First-principles data

## MoWS₄, nanosheet, under +1% of biaxial strain in its plane
rSCAN results
E_vac − E_VBM: 6.1 eV

## 1T-hafnium(IV) sulfide, nanosheet, 3 layers
optB88-vdW results
remark: doubtful: the cell isn't fully relaxed
conduction band minimum below the vacuum level: 5.4 eV